Relaxed structures from a DFT study of these cases:
- a single Cu adatom on TiN(111), with a full layer of NH in the places of the next N
- a 2-atom Cu cluster on TiN(111), with a full layer of NH in the places of the next N
- a 3-atom Cu cluster on TiN(111), with a full layer of NH in the places of the next N
- a 4-atom Cu cluster on TiN(111), with a full layer of NH in the places of the next N
- a 5-atom Cu cluster on TiN(111), with a full layer of NH in the places of the next N
- a 6-atom Cu cluster on TiN(111), with a full layer of NH in the places of the next N

They can include metastable forms and reference structures, such as a clean host or a free molecule. Learned potentials proposed many of the starting structures, and made any amorphous part.

A slab (Cu3H12N48O12Ti48), relaxed in RPBE with the first 48 atoms held:
123
Lattice="10.3475 0 0 -5.1737 8.9612 0 0 0 28.9" pbc="T T F"
O 1.725 0 2
O 6.898 0 2
O -0.862 1.494 2
O 4.311 1.494 2
O 1.725 2.987 2
O 6.898 2.987 2
O -0.862 4.481 2
O 4.311 4.481 2
O -3.449 5.974 2
O 1.725 5.974 2
O -0.862 7.468 2
O 4.311 7.468 2
Ti 3.449 0 2.95
Ti 8.623 0 2.95
Ti 0.862 1.494 2.95
Ti 6.036 1.494 2.95
Ti -1.725 2.987 2.95
Ti 3.449 2.987 2.95
Ti 0.862 4.481 2.95
Ti 6.036 4.481 2.95
Ti -1.725 5.974 2.95
Ti 3.449 5.974 2.95
Ti -4.312 7.468 2.95
Ti 0.862 7.468 2.95
N 0 0 4.17
N 5.174 0 4.17
N 2.587 1.494 4.17
N 7.761 1.494 4.17
N 0 2.987 4.17
N 5.174 2.987 4.17
N -2.587 4.481 4.17
N 2.587 4.481 4.17
N 0 5.974 4.17
N 5.174 5.974 4.17
N -2.587 7.468 4.17
N 2.587 7.468 4.17
Ti 1.725 0 5.389
Ti 6.898 0 5.389
Ti -0.862 1.494 5.389
Ti 4.311 1.494 5.389
Ti 1.725 2.987 5.389
Ti 6.898 2.987 5.389
Ti -0.862 4.481 5.389
Ti 4.311 4.481 5.389
Ti -3.449 5.974 5.389
Ti 1.725 5.974 5.389
Ti -0.862 7.468 5.389
Ti 4.311 7.468 5.389
N 3.449 0 6.638
N 8.617 0 6.644
N 0.854 1.479 6.644
N 6.027 1.508 6.644
N -1.725 2.987 6.638
N 3.443 2.988 6.645
N 0.866 4.476 6.644
N 6.038 4.486 6.644
N -1.708 5.974 6.644
N 3.449 5.974 6.65
N -4.309 7.462 6.644
N 0.866 7.473 6.644
Ti 5.176 0.01 7.881
Ti 2.577 1.49 7.881
Ti 7.751 1.497 7.881
Ti 0.002 2.977 7.881
Ti 5.149 3.03 7.919
Ti -2.579 4.488 7.881
Ti 2.58 4.468 7.9
Ti 0.049 5.974 7.918
Ti 5.188 5.974 7.9
Ti -2.579 7.461 7.881
Ti 2.58 7.48 7.9
Ti 5.149 8.918 7.919
N 6.894 0.007 9.133
N 4.299 1.508 9.111
N 9.473 1.48 9.111
N 1.72 2.98 9.134
N 6.893 3.005 9.111
N -0.844 4.477 9.111
N -3.441 5.974 9.134
N -0.844 7.472 9.111
N -3.455 8.944 9.111
N 4.302 4.497 9.163
N 1.743 5.974 9.162
N 4.302 7.452 9.162
Ti 3.449 5.974 10.186
Ti 3.449 0 10.339
Ti 0.853 1.478 10.332
Ti 6.027 1.509 10.333
Ti -1.725 2.987 10.339
Ti -1.707 5.974 10.333
Ti 8.604 0.043 10.398
Ti 3.43 2.944 10.398
Ti 0.834 4.442 10.398
Ti 6.083 4.476 10.398
Ti -4.264 7.473 10.398
Ti 0.834 7.506 10.397
N 0.021 0.037 11.533
N 5.136 0.038 11.466
N 2.573 1.442 11.466
N 7.747 1.545 11.466
N -0.038 2.949 11.466
N 5.195 2.95 11.533
N -2.535 4.467 11.466
N -0.043 5.974 11.533
N -2.535 7.481 11.466
N 2.391 4.141 11.894
N 5.566 5.974 11.895
N 2.391 7.807 11.893
Cu 4.178 4.713 12.396
Cu 1.991 5.974 12.396
Cu 4.178 7.236 12.396
H 5.082 0.061 12.486
H 0.193 0.335 12.498
H 2.58 1.383 12.486
H 7.754 1.604 12.486
H 5.367 2.653 12.498
H -0.092 2.926 12.486
H -2.487 4.432 12.486
H -0.387 5.975 12.497
H -2.488 7.517 12.486
H 2.001 3.467 12.556
H 6.345 5.974 12.557
H 2.002 8.481 12.555

A slab (Cu3H12N48O12Ti48), relaxed in PBEsol with the first 48 atoms held:
123
Lattice="10.3475 0 0 -5.1737 8.9612 0 0 0 28.9" pbc="T T F"
O 1.725 0 2
O 6.898 0 2
O -0.862 1.494 2
O 4.311 1.494 2
O 1.725 2.987 2
O 6.898 2.987 2
O -0.862 4.481 2
O 4.311 4.481 2
O -3.449 5.974 2
O 1.725 5.974 2
O -0.862 7.468 2
O 4.311 7.468 2
Ti 3.449 0 2.95
Ti 8.623 0 2.95
Ti 0.862 1.494 2.95
Ti 6.036 1.494 2.95
Ti -1.725 2.987 2.95
Ti 3.449 2.987 2.95
Ti 0.862 4.481 2.95
Ti 6.036 4.481 2.95
Ti -1.725 5.974 2.95
Ti 3.449 5.974 2.95
Ti -4.312 7.468 2.95
Ti 0.862 7.468 2.95
N 0 0 4.17
N 5.174 0 4.17
N 2.587 1.494 4.17
N 7.761 1.494 4.17
N 0 2.987 4.17
N 5.174 2.987 4.17
N -2.587 4.481 4.17
N 2.587 4.481 4.17
N 0 5.974 4.17
N 5.174 5.974 4.17
N -2.587 7.468 4.17
N 2.587 7.468 4.17
Ti 1.725 0 5.389
Ti 6.898 0 5.389
Ti -0.862 1.494 5.389
Ti 4.311 1.494 5.389
Ti 1.725 2.987 5.389
Ti 6.898 2.987 5.389
Ti -0.862 4.481 5.389
Ti 4.311 4.481 5.389
Ti -3.449 5.974 5.389
Ti 1.725 5.974 5.389
Ti -0.862 7.468 5.389
Ti 4.311 7.468 5.389
N 3.449 0 6.593
N 8.618 0.001 6.6
N 0.855 1.48 6.598
N 6.028 1.507 6.598
N -1.724 2.987 6.593
N 3.444 2.986 6.6
N 0.864 4.476 6.6
N 6.039 4.485 6.6
N -1.709 5.974 6.598
N 3.449 5.974 6.605
N -4.308 7.464 6.6
N 0.864 7.473 6.6
Ti 5.174 0.011 7.809
Ti 2.577 1.489 7.809
Ti 7.751 1.499 7.809
Ti 0 2.977 7.809
Ti 5.154 3.022 7.839
Ti -2.578 4.486 7.809
Ti 2.578 4.465 7.823
Ti 0.04 5.974 7.839
Ti 5.192 5.974 7.823
Ti -2.578 7.462 7.809
Ti 2.578 7.484 7.823
Ti 5.154 8.926 7.839
N 6.891 0.012 9.025
N 4.302 1.503 9.01
N 9.475 1.485 9.01
N 1.718 2.975 9.025
N 6.896 3.001 9.01
N -0.849 4.477 9.01
N 4.304 4.493 9.049
N -3.435 5.974 9.025
N 1.738 5.974 9.049
N -0.849 7.472 9.01
N 4.304 7.456 9.049
N -3.452 8.948 9.01
Ti 3.449 5.974 10.044
Ti 3.45 0 10.21
Ti 8.609 0.05 10.243
Ti 0.855 1.482 10.208
Ti 6.029 1.506 10.208
Ti 3.435 2.938 10.243
Ti -1.725 2.987 10.21
Ti 0.826 4.444 10.242
Ti 6.086 4.468 10.243
Ti -1.71 5.974 10.208
Ti -4.261 7.481 10.243
Ti 0.826 7.505 10.243
N 5.145 0.033 11.314
N 2.573 1.452 11.314
N 7.747 1.535 11.314
N -0.029 2.955 11.314
N -2.544 4.472 11.314
N -2.544 7.477 11.314
N 0.013 0.023 11.375
N 5.187 2.965 11.376
N -0.026 5.975 11.376
N 2.408 4.17 11.673
N 5.534 5.975 11.674
N 2.407 7.78 11.673
Cu 4.18 4.709 12.141
Cu 1.988 5.975 12.14
Cu 4.179 7.238 12.141
H 5.086 0.031 12.337
H 0.194 0.335 12.338
H 2.604 1.402 12.337
H 7.779 1.585 12.337
H 5.368 2.651 12.337
H -0.089 2.957 12.336
H 2.007 3.479 12.319
H -2.517 4.42 12.337
H -0.388 5.974 12.337
H 6.333 5.975 12.321
H -2.517 7.53 12.337
H 2.008 8.471 12.321

A slab (Cu4H12N48O12Ti48, net moment 0.6 μB), relaxed in r2SCAN+rVV10 with the first 48 atoms held:
124
Lattice="10.3475 0 0 -5.1737 8.9612 0 0 0 28.9" pbc="T T F"
O 1.725 0 2
O 6.898 0 2
O -0.862 1.494 2
O 4.311 1.494 2
O 1.725 2.987 2
O 6.898 2.987 2
O -0.862 4.481 2
O 4.311 4.481 2
O -3.449 5.974 2
O 1.725 5.974 2
O -0.862 7.468 2
O 4.311 7.468 2
Ti 3.449 0 2.95
Ti 8.623 0 2.95
Ti 0.862 1.494 2.95
Ti 6.036 1.494 2.95
Ti -1.725 2.987 2.95
Ti 3.449 2.987 2.95
Ti 0.862 4.481 2.95
Ti 6.036 4.481 2.95
Ti -1.725 5.974 2.95
Ti 3.449 5.974 2.95
Ti -4.312 7.468 2.95
Ti 0.862 7.468 2.95
N 0 0 4.17
N 5.174 0 4.17
N 2.587 1.494 4.17
N 7.761 1.494 4.17
N 0 2.987 4.17
N 5.174 2.987 4.17
N -2.587 4.481 4.17
N 2.587 4.481 4.17
N 0 5.974 4.17
N 5.174 5.974 4.17
N -2.587 7.468 4.17
N 2.587 7.468 4.17
Ti 1.725 0 5.389
Ti 6.898 0 5.389
Ti -0.862 1.494 5.389
Ti 4.311 1.494 5.389
Ti 1.725 2.987 5.389
Ti 6.898 2.987 5.389
Ti -0.862 4.481 5.389
Ti 4.311 4.481 5.389
Ti -3.449 5.974 5.389
Ti 1.725 5.974 5.389
Ti -0.862 7.468 5.389
Ti 4.311 7.468 5.389
N 3.452 0.005 6.607
N 8.623 0.002 6.604
N 0.865 1.494 6.605
N 6.035 1.494 6.616
N 3.45 2.987 6.616
N 8.617 2.987 6.607
N 0.863 4.479 6.605
N 6.036 4.48 6.616
N -1.726 5.973 6.605
N 3.451 5.971 6.609
N -4.311 7.467 6.605
N 0.861 7.468 6.604
Ti 0.001 0.001 7.818
Ti 2.582 1.48 7.836
Ti 7.774 1.495 7.831
Ti -0.005 2.985 7.813
Ti -2.573 4.477 7.836
Ti 2.58 4.489 7.832
Ti -0.001 5.974 7.818
Ti 5.169 5.984 7.832
Ti -2.583 7.47 7.813
Ti 2.583 7.475 7.811
Ti -0.008 8.951 7.831
Ti 5.172 2.99 7.858
N 6.894 0.007 9.035
N -0.852 1.5 9.05
N 1.732 2.986 9.041
N 1.725 5.982 9.041
N 6.896 5.967 9.041
N 4.305 7.472 9.041
N 4.301 1.482 9.061
N 6.914 2.99 9.061
N -0.859 4.471 9.051
N 4.301 4.498 9.052
N -0.873 7.463 9.05
N -3.442 8.953 9.052
Ti 0.831 4.474 10.24
Ti 0.877 7.443 10.245
Ti -4.29 7.492 10.24
Ti 3.464 8.936 10.245
Ti 0.847 1.497 10.253
Ti 6.046 1.478 10.263
Ti 3.449 2.992 10.309
Ti 8.622 2.979 10.314
Ti 6.033 4.484 10.308
Ti -1.719 5.99 10.253
Ti 3.446 5.98 10.289
Ti -1.716 8.958 10.314
N 5.157 3.016 11.251
N 0.002 5.969 11.346
N -5.17 8.957 11.346
N 2.595 1.49 11.439
N 7.772 1.478 11.414
N 0.015 2.985 11.361
N 2.577 4.492 11.409
N 7.76 4.472 11.439
N 5.168 5.989 11.409
N -2.593 7.454 11.361
N 2.582 7.476 11.355
N 0.008 8.944 11.415
H 7.972 1.053 12.321
H 2.085 4.513 12.302
H 5.396 6.424 12.302
H 0.277 8.556 12.321
H 10.344 0.003 12.362
H 2.156 1.497 12.359
H -0.028 2.99 12.376
H -2.373 4.857 12.359
H 0.001 5.979 12.362
H 2.615 7.421 12.369
H -2.574 7.493 12.376
Cu 4.501 1.63 12.528
Cu 6.686 2.893 12.528
Cu 4.336 4.437 12.568
H 4.248 4.59 14.174
Cu 5.09 3.132 14.301

A slab (Cu4H12N48O12Ti48), relaxed in r2SCAN+rVV10 with the first 48 atoms held:
124
Lattice="10.3475 0 0 -5.1737 8.9612 0 0 0 28.9" pbc="T T F"
O 1.725 0 2
O 6.898 0 2
O -0.862 1.494 2
O 4.311 1.494 2
O 1.725 2.987 2
O 6.898 2.987 2
O -0.862 4.481 2
O 4.311 4.481 2
O -3.449 5.974 2
O 1.725 5.974 2
O -0.862 7.468 2
O 4.311 7.468 2
Ti 3.449 0 2.95
Ti 8.623 0 2.95
Ti 0.862 1.494 2.95
Ti 6.036 1.494 2.95
Ti -1.725 2.987 2.95
Ti 3.449 2.987 2.95
Ti 0.862 4.481 2.95
Ti 6.036 4.481 2.95
Ti -1.725 5.974 2.95
Ti 3.449 5.974 2.95
Ti -4.312 7.468 2.95
Ti 0.862 7.468 2.95
N 0 0 4.17
N 5.174 0 4.17
N 2.587 1.494 4.17
N 7.761 1.494 4.17
N 0 2.987 4.17
N 5.174 2.987 4.17
N -2.587 4.481 4.17
N 2.587 4.481 4.17
N 0 5.974 4.17
N 5.174 5.974 4.17
N -2.587 7.468 4.17
N 2.587 7.468 4.17
Ti 1.725 0 5.389
Ti 6.898 0 5.389
Ti -0.862 1.494 5.389
Ti 4.311 1.494 5.389
Ti 1.725 2.987 5.389
Ti 6.898 2.987 5.389
Ti -0.862 4.481 5.389
Ti 4.311 4.481 5.389
Ti -3.449 5.974 5.389
Ti 1.725 5.974 5.389
Ti -0.862 7.468 5.389
Ti 4.311 7.468 5.389
N 8.617 0 6.612
N 0.86 1.48 6.612
N 6.027 1.506 6.619
N -1.722 2.985 6.606
N 3.444 2.987 6.619
N 0.866 4.479 6.611
N 6.035 4.481 6.616
N -1.711 5.973 6.61
N 3.446 5.979 6.619
N 0.863 7.477 6.616
N 6.037 7.459 6.611
N -1.724 8.96 6.611
Ti 2.593 1.481 7.841
Ti 7.756 1.497 7.834
Ti 0.009 2.981 7.825
Ti -2.579 4.481 7.824
Ti 2.584 4.483 7.845
Ti -2.585 7.457 7.828
Ti 5.17 0.02 7.851
Ti 5.148 3.009 7.882
Ti 0.036 5.976 7.854
Ti 5.179 5.969 7.85
Ti 2.578 7.48 7.858
Ti 5.158 8.925 7.853
N 9.476 1.486 9.034
N 6.894 2.988 9.045
N -0.853 4.478 9.033
N -3.438 5.975 9.049
N -0.858 7.479 9.04
N -3.45 8.944 9.038
N 6.892 0.016 9.058
N 4.302 1.503 9.087
N 1.729 2.984 9.052
N 4.301 4.486 9.084
N 1.738 5.977 9.086
N 4.304 7.45 9.083
Ti 3.458 5.96 10.122
Ti 0.828 1.479 10.215
Ti 6.085 4.49 10.243
Ti -1.71 5.975 10.243
Ti 8.611 0.038 10.276
Ti 6.062 1.495 10.273
Ti -1.722 2.992 10.254
Ti 3.379 2.983 10.263
Ti 0.82 4.46 10.278
Ti -4.276 7.485 10.285
Ti 0.837 7.494 10.256
Ti -1.753 8.941 10.275
N -0.03 2.955 11.346
N -2.54 4.478 11.348
N 0.008 0.028 11.404
N 2.519 1.449 11.435
N 7.768 1.536 11.366
N -0.026 5.977 11.416
N -2.554 7.465 11.367
N -0.035 8.931 11.446
N 5.327 3.029 11.584
N 2.4 4.2 11.684
N 5.5 5.979 11.676
N 2.418 7.782 11.716
H 6.095 3.129 12.25
Cu 1.991 5.987 12.235
H 1.99 1.423 12.309
Cu 4.291 1.568 12.251
Cu 4.183 4.666 12.268
H 6.296 5.955 12.309
Cu 4.157 7.198 12.253
H 0.068 8.44 12.334
H 0.106 0.297 12.383
H 7.824 1.557 12.381
H -0.097 2.952 12.36
H 2.005 3.545 12.355
H -2.471 4.477 12.363
H -0.388 5.962 12.37
H -2.532 7.512 12.381
H 2.053 8.481 12.358

A slab (Cu4H12N48O12Ti48), relaxed in r2SCAN+rVV10 with the first 48 atoms held:
124
Lattice="10.3475 0 0 -5.1737 8.9612 0 0 0 28.9" pbc="T T F"
O 1.725 0 2
O 6.898 0 2
O -0.862 1.494 2
O 4.311 1.494 2
O 1.725 2.987 2
O 6.898 2.987 2
O -0.862 4.481 2
O 4.311 4.481 2
O -3.449 5.974 2
O 1.725 5.974 2
O -0.862 7.468 2
O 4.311 7.468 2
Ti 3.449 0 2.95
Ti 8.623 0 2.95
Ti 0.862 1.494 2.95
Ti 6.036 1.494 2.95
Ti -1.725 2.987 2.95
Ti 3.449 2.987 2.95
Ti 0.862 4.481 2.95
Ti 6.036 4.481 2.95
Ti -1.725 5.974 2.95
Ti 3.449 5.974 2.95
Ti -4.312 7.468 2.95
Ti 0.862 7.468 2.95
N 0 0 4.17
N 5.174 0 4.17
N 2.587 1.494 4.17
N 7.761 1.494 4.17
N 0 2.987 4.17
N 5.174 2.987 4.17
N -2.587 4.481 4.17
N 2.587 4.481 4.17
N 0 5.974 4.17
N 5.174 5.974 4.17
N -2.587 7.468 4.17
N 2.587 7.468 4.17
Ti 1.725 0 5.389
Ti 6.898 0 5.389
Ti -0.862 1.494 5.389
Ti 4.311 1.494 5.389
Ti 1.725 2.987 5.389
Ti 6.898 2.987 5.389
Ti -0.862 4.481 5.389
Ti 4.311 4.481 5.389
Ti -3.449 5.974 5.389
Ti 1.725 5.974 5.389
Ti -0.862 7.468 5.389
Ti 4.311 7.468 5.389
N 8.622 0.003 6.609
N 0.873 1.489 6.607
N 6.029 1.493 6.615
N -1.72 2.987 6.603
N 3.444 2.987 6.613
N 0.873 4.485 6.607
N 6.029 4.481 6.615
N -1.726 5.972 6.609
N 3.448 5.985 6.618
N 0.859 7.473 6.615
N 6.033 7.462 6.615
N -1.726 8.95 6.619
Ti -0.002 0.003 7.829
Ti 7.763 1.49 7.826
Ti 0.019 2.987 7.807
Ti 5.137 2.986 7.847
Ti -2.584 4.484 7.827
Ti -0.002 5.97 7.829
Ti 5.171 0.006 7.868
Ti 2.61 1.479 7.851
Ti 2.61 4.494 7.85
Ti 5.17 5.968 7.867
Ti -2.602 7.44 7.863
Ti 2.572 7.494 7.862
N -0.855 1.488 9.033
N 1.759 2.987 9.043
N 6.898 2.987 9.018
N -0.854 4.485 9.033
N 1.721 5.984 9.047
N -3.453 8.95 9.047
N 6.891 0.004 9.081
N 4.311 1.487 9.093
N 4.311 4.486 9.093
N 6.891 5.97 9.081
N -0.876 7.457 9.055
N 4.297 7.478 9.055
Ti 0.857 1.496 10.234
Ti 6.087 1.559 10.166
Ti -1.666 2.987 10.194
Ti 6.086 4.415 10.167
Ti 0.857 4.477 10.235
Ti 8.63 0.012 10.289
Ti 3.414 2.986 10.288
Ti -1.717 5.962 10.289
Ti 3.413 6.004 10.267
Ti 0.824 7.426 10.273
Ti 5.997 7.51 10.272
Ti -1.76 8.931 10.268
N 0.01 2.987 11.336
N 0 0.061 11.364
N 2.558 1.501 11.44
N 7.814 1.532 11.435
N -2.533 4.442 11.435
N 2.558 4.472 11.44
N 0 5.912 11.364
N -2.637 7.462 11.426
N 2.537 7.473 11.425
N 5.316 2.987 11.558
N 4.948 6.334 11.742
N -0.226 8.6 11.743
Cu 6.706 0.156 12.225
H 6.101 2.987 12.21
Cu 6.706 5.818 12.225
Cu 4.44 1.408 12.264
H 2.092 1.549 12.347
H 8.182 1.925 12.302
H -2.167 4.049 12.303
H 2.091 4.424 12.346
Cu 4.439 4.566 12.264
H 0.015 0.11 12.379
H 0.021 2.989 12.353
H 0.015 5.868 12.379
H 2.621 7.064 12.356
H 4.596 7.056 12.364
H -2.554 7.871 12.356
H -0.579 7.88 12.367

A slab (Cu4H12N48O12Ti48), relaxed in RPBE with the first 48 atoms held:
124
Lattice="10.3475 0 0 -5.1737 8.9612 0 0 0 28.9" pbc="T T F"
O 1.725 0 2
O 6.898 0 2
O -0.862 1.494 2
O 4.311 1.494 2
O 1.725 2.987 2
O 6.898 2.987 2
O -0.862 4.481 2
O 4.311 4.481 2
O -3.449 5.974 2
O 1.725 5.974 2
O -0.862 7.468 2
O 4.311 7.468 2
Ti 3.449 0 2.95
Ti 8.623 0 2.95
Ti 0.862 1.494 2.95
Ti 6.036 1.494 2.95
Ti -1.725 2.987 2.95
Ti 3.449 2.987 2.95
Ti 0.862 4.481 2.95
Ti 6.036 4.481 2.95
Ti -1.725 5.974 2.95
Ti 3.449 5.974 2.95
Ti -4.312 7.468 2.95
Ti 0.862 7.468 2.95
N 0 0 4.17
N 5.174 0 4.17
N 2.587 1.494 4.17
N 7.761 1.494 4.17
N 0 2.987 4.17
N 5.174 2.987 4.17
N -2.587 4.481 4.17
N 2.587 4.481 4.17
N 0 5.974 4.17
N 5.174 5.974 4.17
N -2.587 7.468 4.17
N 2.587 7.468 4.17
Ti 1.725 0 5.389
Ti 6.898 0 5.389
Ti -0.862 1.494 5.389
Ti 4.311 1.494 5.389
Ti 1.725 2.987 5.389
Ti 6.898 2.987 5.389
Ti -0.862 4.481 5.389
Ti 4.311 4.481 5.389
Ti -3.449 5.974 5.389
Ti 1.725 5.974 5.389
Ti -0.862 7.468 5.389
Ti 4.311 7.468 5.389
N 3.45 -0.001 6.643
N 8.617 0 6.643
N 0.86 1.48 6.644
N -1.721 2.985 6.638
N 0.868 4.48 6.642
N 6.034 4.481 6.647
N -1.71 5.973 6.643
N 3.446 5.979 6.649
N 0.864 7.479 6.647
N 6.038 7.459 6.642
N 6.026 1.507 6.651
N 3.445 2.988 6.65
Ti 5.169 0.023 7.909
Ti 2.593 1.482 7.896
Ti 7.753 1.497 7.888
Ti 0.012 2.981 7.875
Ti 5.146 3.012 7.939
Ti -2.578 4.481 7.876
Ti 2.585 4.484 7.898
Ti 0.042 5.976 7.907
Ti 5.179 5.969 7.902
Ti -2.584 7.457 7.882
Ti 2.577 7.484 7.91
Ti 5.156 8.921 7.906
N 6.891 0.016 9.136
N 9.474 1.483 9.101
N 1.732 2.987 9.128
N 6.889 2.99 9.116
N -0.849 4.479 9.1
N -3.442 5.976 9.121
N -0.854 7.481 9.11
N -3.451 8.943 9.109
N 4.301 1.508 9.164
N 4.298 4.49 9.163
N 1.743 5.978 9.163
N 4.303 7.448 9.158
Ti 3.458 5.964 10.216
Ti 0.827 1.483 10.298
Ti -1.723 2.993 10.333
Ti 6.084 4.494 10.344
Ti -1.711 5.977 10.323
Ti 8.609 0.033 10.376
Ti 6.058 1.496 10.373
Ti 3.374 2.984 10.37
Ti 0.822 4.462 10.379
Ti -4.28 7.486 10.387
Ti 0.84 7.493 10.357
Ti -1.752 8.947 10.37
N 0.014 0.045 11.517
N 7.773 1.54 11.478
N -0.04 2.955 11.456
N -2.534 4.48 11.457
N -0.046 5.974 11.531
N -2.551 7.469 11.478
N 2.514 1.444 11.555
N -0.039 8.925 11.566
N 5.356 3.022 11.722
N 2.38 4.175 11.844
N 5.52 5.982 11.829
N 2.41 7.801 11.877
H 1.979 1.407 12.43
Cu 4.29 1.574 12.442
H 6.135 3.123 12.379
Cu 4.186 4.646 12.442
Cu 1.975 5.984 12.408
Cu 4.164 7.205 12.434
H 0.106 0.31 12.503
H 7.844 1.566 12.497
H -0.099 2.942 12.476
H 1.992 3.516 12.522
H -2.445 4.478 12.475
H 6.321 5.947 12.461
H -0.406 5.957 12.49
H -2.519 7.492 12.498
H 0.062 8.435 12.462
H 2.037 8.505 12.517

A slab (Cu4H12N48O12Ti48), relaxed in PBEsol with the first 48 atoms held:
124
Lattice="10.3475 0 0 -5.1737 8.9612 0 0 0 28.9" pbc="T T F"
O 1.725 0 2
O 6.898 0 2
O -0.862 1.494 2
O 4.311 1.494 2
O 1.725 2.987 2
O 6.898 2.987 2
O -0.862 4.481 2
O 4.311 4.481 2
O -3.449 5.974 2
O 1.725 5.974 2
O -0.862 7.468 2
O 4.311 7.468 2
Ti 3.449 0 2.95
Ti 8.623 0 2.95
Ti 0.862 1.494 2.95
Ti 6.036 1.494 2.95
Ti -1.725 2.987 2.95
Ti 3.449 2.987 2.95
Ti 0.862 4.481 2.95
Ti 6.036 4.481 2.95
Ti -1.725 5.974 2.95
Ti 3.449 5.974 2.95
Ti -4.312 7.468 2.95
Ti 0.862 7.468 2.95
N 0 0 4.17
N 5.174 0 4.17
N 2.587 1.494 4.17
N 7.761 1.494 4.17
N 0 2.987 4.17
N 5.174 2.987 4.17
N -2.587 4.481 4.17
N 2.587 4.481 4.17
N 0 5.974 4.17
N 5.174 5.974 4.17
N -2.587 7.468 4.17
N 2.587 7.468 4.17
Ti 1.725 0 5.389
Ti 6.898 0 5.389
Ti -0.862 1.494 5.389
Ti 4.311 1.494 5.389
Ti 1.725 2.987 5.389
Ti 6.898 2.987 5.389
Ti -0.862 4.481 5.389
Ti 4.311 4.481 5.389
Ti -3.449 5.974 5.389
Ti 1.725 5.974 5.389
Ti -0.862 7.468 5.389
Ti 4.311 7.468 5.389
N 3.45 -0.001 6.599
N 8.618 0.001 6.6
N 0.86 1.481 6.6
N 6.027 1.506 6.607
N -1.722 2.985 6.594
N 3.445 2.987 6.606
N 0.865 4.479 6.599
N 6.035 4.479 6.604
N -1.712 5.973 6.599
N 3.447 5.979 6.604
N 0.862 7.478 6.604
N 6.038 7.461 6.599
Ti 5.168 0.021 7.833
Ti 2.591 1.481 7.821
Ti 7.755 1.498 7.815
Ti 0.009 2.981 7.806
Ti -2.577 4.479 7.806
Ti 2.581 4.481 7.818
Ti 0.034 5.976 7.834
Ti 5.184 5.97 7.823
Ti -2.583 7.458 7.811
Ti 2.576 7.486 7.832
Ti 5.159 8.927 7.833
Ti 5.149 3.007 7.861
N 6.891 0.018 9.029
N 9.476 1.486 9.005
N 1.729 2.985 9.022
N 6.893 2.988 9.016
N -0.853 4.478 9.004
N 4.3 4.487 9.047
N -3.438 5.975 9.018
N -0.859 7.479 9.011
N 4.304 7.451 9.045
N -3.45 8.945 9.009
N 4.301 1.504 9.058
N 1.74 5.978 9.05
Ti 3.461 5.964 10.065
Ti 8.613 0.039 10.234
Ti 0.828 1.482 10.175
Ti 6.066 1.493 10.233
Ti -1.723 2.994 10.209
Ti 3.374 2.985 10.221
Ti 0.818 4.46 10.237
Ti 6.086 4.49 10.203
Ti -1.712 5.975 10.2
Ti -4.278 7.49 10.242
Ti 0.834 7.493 10.214
Ti -1.754 8.939 10.234
N 7.77 1.534 11.329
N -0.03 2.958 11.308
N -2.547 4.479 11.311
N -2.559 7.464 11.328
N 0.011 0.036 11.367
N 2.518 1.454 11.401
N -0.033 5.976 11.378
N -0.031 8.92 11.414
N 5.341 3.029 11.564
N 5.493 5.983 11.635
N 2.394 4.192 11.66
N 2.412 7.787 11.687
Cu 1.977 5.987 12.142
Cu 4.298 1.559 12.152
H 6.144 3.12 12.205
Cu 4.19 4.649 12.172
Cu 4.157 7.213 12.166
H 1.967 1.431 12.272
H -0.098 2.959 12.332
H 1.998 3.526 12.335
H -2.47 4.484 12.335
H -0.393 5.957 12.342
H 6.307 5.959 12.263
H 0.076 8.404 12.299
H 2.036 8.503 12.322
H 0.105 0.305 12.355
H 7.838 1.55 12.352
H -2.537 7.509 12.351
